Formula	Case	Functional	Remark	sum of the two in-plane components of the infrared intensity per cell [km/mol]
amorphous SiO2 with 4.1 OH/nm²	band of the bend of OH bonded to Si (mixed with the Si-O stretch of OH bonded to Si; the lower in wavenumber of 2 such; one mode per cell) at the reacting site after the step O-H* + O-Hf(OH)3* → (O)2Hf(OH)2* + H2O (earlier: HfCl4 binds at O-H and loses Cl as HCl, then H2O replaces the grafted group's Cl with OH, releasing HCl (three times)), simulation cell of 1.5 nm²	DFT (PBEsol)	not checked against measurements; one small patch, and a learned potential made the glass; the product may have lower forms; rough, from few k-points	1100